{"compound": "orthorhombic (oIII, Pca2_1) ZrO₂ with 1.56% of its oxygen sites left vacant without charge compensation", "system": "epitaxially constrained to the polar phase's +2% biaxially strained (001) plane, in its own most stable orientation, Zr₃₂O₆₃ cell", "method": "r²SCAN+rVV10", "effective coordination number (ECN) of Zr": 6.5, "average bond distance of Zr to its bonded neighbors [Å]": 2.154, "effective coordination number (ECN) of O": 3.3, "average bond distance of O to its bonded neighbors [Å]": 2.153}
{"compound": "ZrO₂ in the antipolar orthorhombic phase, space group Pbca (No. 61)", "system": "film constrained in plane to the (011) net of the polar phase, biaxially strained by +2%, in its own energetically favored orientation", "method": "r²SCAN+rVV10", "effective coordination number (ECN) of Zr": 6.8, "average bond distance of Zr to its bonded neighbors [Å]": 2.166, "effective coordination number (ECN) of O": 3.4, "average bond distance of O to its bonded neighbors [Å]": 2.164}